## rhombohedral SmKS2 in #166
HSE06 results
remark: 4f levels left out
computed band gap: 3.18 eV

## CsGdZnO3 in Cmcm
r2SCAN results
remark: without LO-TO splitting
highest phonon wavenumber at q = 0 (without LO–TO splitting): 546 cm⁻¹

## ZnAl2Si in P4/mmm, (101) surface
r2SCAN+rVV10 results
γ_surf: 0.84 J m⁻²

## orthorhombic BiCoHf in #51
r2SCAN+rVV10 results
net magnetization: 0.00 μB per atom

## tetragonal MgSrCl4 in #88
r2SCAN results
highest principal lattice thermal conductivity (LTC) at 300 K from an r2SCAN phonon BTE calculation: 1.25 W m-1 K-1

## monoclinic NbBaCsS4 in #11
r2SCAN results
net magnetization: 0.00 μB per atom

## Sc2Rh5ZnB2 in P4/mbm
Meep, on r2SCAN+rVV10 results
wire-grid polarisation extinction ratio for 248 nm light: 31.7 dB
wire-grid polarizer transmittance at 248 nm: 46 %

## orthorhombic Bi3Sc4Se in #65, compare: mixture
LDA results
V_LDA: 23.75 Å3/atom
E_f (LDA): -0.990 eV/atom